{"compound": "CdZnTe₂", "space_group": "P4̄m2, No. 115", "method": "r²SCAN+rVV10", "ab-plane effective electron mass [m_e]": 0.11, "m_e* along c [m_e]": 0.12}